[r²SCAN] Mg2Pd3Zn (#123): intrinsic resistivity at 300 K = 4.2 micro-ohm cm
[GGA-PBEsol] Ir2CoAl3 (#164): B_0 = 227 GPa
[r²SCAN] CaZrSb2 (#160): mean atomic volume = 28.7 Å³/atom
[HSE] MgZnSi2Sb3P (P1), +0.8% uniaxial strain along [001]: mean atomic volume = 26.4 Å³/atom
[HSE] CsInS2 (#119): computed smallest direct gap = 2.787 eV
[MACE-MPA-0 (machine-learned potential)] TiMo2Cu (#216) (remark: without LO-TO splitting): highest-frequency Γ mode without LO–TO splitting = 229 cm⁻¹
[r²SCAN] Ga2PAs (Pmc21): density = 4.747 g cm⁻³, mean nearest-neighbour (NN) spacing = 2.383 Å, lattice constant a = 3.915 Å, unit-cell edge length b = 6.785 Å, lattice parameter c = 6.460 Å, average distance d_avg from P to the 4 nearest atoms = 2.371 Å
[MACE-MPA-0+D3(BJ) (machine-learned potential)] AgIrS2 (#166): C11 = 133.6 GPa, C12 = 75.50 GPa, C13 = 60.13 GPa, C33 = 81.69 GPa, C44 = -24.05 GPa
[GFN1-xTB (tight binding)] Si7C (Pmm2): mean atomic volume = 18.8 Å³/atom
[PET-OMat-S (machine-learned potential)] Mg2SnTe3 (#164): Hill shear modulus = 24.63 GPa, isotropic Young's modulus in the Voigt–Reuss–Hill (VRH) scheme = 62.02 GPa, C11 = 73.11 GPa, C12 = 24.55 GPa, C13 = 29.96 GPa, C33 = 71.40 GPa
[HSE] CuAgHgSnS4 (#82), +1.5% biaxial strain in the (001) plane: computed VBM–CBM gap = 0.81 eV
[PET-OMat-S (machine-learned potential)] CoPt5Fe2 (#139): mean atomic volume = 14.3 Å³/atom